DFT-HSE06 gives Zr2N2Se in P-3m1 a calculated lowest direct bandgap of 2.506 eV.
evGW@r2SCAN predicts that In2BiSbS6 in Pmn21 ((100) biaxial strain, ε = -0.75%) has a calculated lowest direct bandgap of 2.632 eV.
DFT-HSE06 predicts that ScAuO2 in P63/mmc ((0001) biaxial strain, ε = -1%) has a calculated lowest direct bandgap of 2.936 eV.
DFT-HSE06 gives NaBe4As3 in R-3m a calculated lowest direct bandgap of 2.171 eV.
DFT-r2SCAN predicts that CaO2 in Immm has a calculated lowest direct bandgap of 3.035 eV.
WC gives Pb2ZnS3 in Immm (remark: doubtful: the gap is so narrow that the bands may be crossed or inverted) a calculated lowest direct bandgap of 1.082 eV.
DFT-HSE06 gives potassium fluoroselenite in P21/m (+0.8% axial strain in the [100] direction) a calculated lowest direct bandgap of 5.221 eV, an elastic strain energy of 0.138 meV/atom and a uniaxial normal stress (compression negative) of 0.259 GPa.
DFT-r2SCAN gives triclinic magnesium pyrovanadate ((010) biaxial strain, ε = -1%) a calculated lowest direct bandgap of 3.122 eV.